the formation of ScI<sub>2</sub>* and CH<sub>3</sub>CH(CH<sub>2</sub>)CH<sub>3</sub>* from Sc(CH<sub>3</sub>CH(CH<sub>2</sub>)CH<sub>3</sub>)I2* on Al<sub>3</sub>Sc(111) terminated by both Al and Sc atoms was studied in optB88-vdW//rev-vdW-DF2 (remark: this method puts whole depositions too far uphill), where its reaction energy with each species adsorbed separately equals 0.31 eV. Within r2SCAN+rVV10, the reaction Si-O + HBr → Si-Br + H-O of one molecule with one Si-O bond in Si<sub>22</sub>C<sub>22</sub>O<sub>33</sub>H<sub>66</sub> supercell representing low-k OSG (SiCOH) with one terminal methyl per Si (at one 1.64 Å bond picked for a low transition state, with the attacked Si bonded to O at 1.61, O at 1.64, O at 1.64 and C at 1.84 Å, and the leaving O to 2 Si at an angle of 127° to the bond) (remark: this method missed its lab check on reaction energies; the glass is a bond-switching model) is found to have a ΔE<sub>rxn</sub> (vs. free molecule + empty glass, negative = favourable) of 0.20 eV. Within r2SCAN+rVV10//rev-vdW-DF2, the reaction Al(acac)* → Al* + acac* on Al/Ni-terminated NiAl(110) (acac: acetylacetonate) (remark: this method puts whole depositions too far uphill) is found to have a reaction energy with each species adsorbed separately of 1.76 eV. the reaction Al(CH3CH(CH2)CH3)2(acac)* → Al(CH3CH(CH2)CH3)(acac)* + CH3CH(CH2)CH3* on Al-terminated RuAl(100) (acac: acetylacetonate) was studied in rev-vdW-DF2 (remark: this method puts whole depositions too far uphill), where its reaction energy with each species adsorbed separately equals -0.13 eV.